Simulation summary

Calculations on spinel Sc2CdS4 with r2SCAN+rVV10 yield a compression modulus of 79 GPa.
With r2SCAN+rVV10, we obtain for HgTe3 [C2, monoclinic] a magnetic moment per atom of 0.00 Bohr magnetons per atom.
Calculations on NbInLaLiN4 [I-4, tetragonal] with r2SCAN with independent particles and HSE06's gap, where absorption reaches 1 per μm (remark: by direct transitions alone, 0.54 eV above the indirect gap) yield an optical absorption edge taken at α = 1 μm⁻¹ of 3.59 eV.
With r2SCAN+U, we obtain for Cu2BiO4 [I4_1/a, tetragonal] a maximum local moment m_max of 0.63 Bohr magnetons.
With r2SCAN+rVV10, we obtain for the (311) surface of K2HfReO6 [Fm-3m] a specific surface energy of 1.43 J m⁻².
Calculations on Nd2NiPdO5 [P2/m] (temperature: 300) with r2SCAN meta-GGA yield a largest eigenvalue of κ_lat (r2SCAN, phonon BTE, T = 300 K) of 8.86 W/mK, an average LTC at 300 K excluding isotope scattering, from r2SCAN Boltzmann transport calculations of 7.72 W/mK, a r2SCAN BTE 4ph share of heat-carrying phonon scattering at T = 300 K of 4.8 %, a Λ50 at 300 K (phonon BTE, r2SCAN) of 68.7 nm, an aa component of the lattice thermal conductivity tensor at 300 K (BTE with r2SCAN force constants) of 6.99 W/mK and a lattice thermal conductivity along the b axis at 300 K (BTE, r2SCAN) of 8.86 W/mK.
With r2SCAN meta-GGA, we obtain for MgK2P [P4/nmm, tetragonal] a formation energy per atom of -0.55 eV per atom.
With HSE06 hybrid DFT, we obtain for ZnBeSiTe4 [I-4] (wavelength: 193) a HSE06 refractive index at 193 nm of 1.97 and a birefringence at 193 nm from the HSE06 band structure of 0.018.
Calculations on Sc2Cu2Ge4O13 [P2_1/m, monoclinic] with r2SCAN+U yield a MFP above which phonons contribute half of κL at 300 K from the Boltzmann transport equation with r²SCAN+U of 33.3 nm and a r2SCAN+U BTE 4ph share of heat-carrying phonon scattering at T = 300 K of 20.6 %.
With r2SCAN meta-GGA, we obtain for WFe6O12 [R-3, rhombohedral] a cell volume per atom of 10.2 Å^3/atom.
Calculations on Th2CaO5 [P2_1/c, monoclinic] with an independent-particle absorption spectrum (r2SCAN, shifted to HSE06's gap) yield a calculated absorption onset offset E_onset − Eg of 0.13 eV, a birefringence (λ = 589 nm) of 0.037 and a real refractive index (589 nm) of 2.04.
With r2SCAN meta-GGA, we obtain for SnAu2Sb [P-6m2, hexagonal] a compression modulus of 89 GPa.